Calculated properties

Within PBEsol+D3(BJ), a V_S^0 center (site 3 of 3) in Ca6S5 [C2/m] (supercell of 33 atoms, under sulfur-rich conditions) (remark: doubtful: it includes the strain energy of another functional's geometry) is found to have a formation energy E_f of 5.48 eV.
A Si_i^0 center in La2Ru5Si4 [Fmmm] (33-atom supercell, elemental reference states) was studied in SG4 (remark: doubtful: it includes the strain energy of another functional's geometry), where its formation energy E_f equals 1.04 eV.
Within rVV10, a Te_i^0 center in ordered GaTe0.375Se0.625 [Pm] (32-atom supercell, elemental reference states) is found to have a formation energy E_f of 2.00 eV.
A B_i^0 center in Ba2Pt3ZnSi4 [P-4m2] (30-atom supercell, elemental reference states) was studied in PBEsol, where its formation energy E_f equals 1.18 eV.
Within MACE-MPA-0 (machine-learned potential), a V_Sb^0 center in Ba3Sr2Sb3 [P63/mcm] (32-atom supercell, elemental reference states) is found to have a formation energy E_f of 3.16 eV.
Within HSE06, a He_i^0 center in Sr3AuSn3 [P-1] (28-atom supercell, elemental reference states) (remark: doubtful: it includes the strain energy of another functional's geometry) is found to have a formation energy E_f of 0.66 eV.
Within rVV10, a Se_Sb^0 center (site 2 of 3) in ScSb3Se6 [P1] (30-atom supercell, elemental reference states) is found to have a formation energy E_f of 1.49 eV.
A Mo_Sn^0 center (site 1 of 2) in NbMoSn2S8 [Pmm2] (24-atom supercell, elemental reference states) was studied in rVV10, where its formation energy E_f equals -1.13 eV.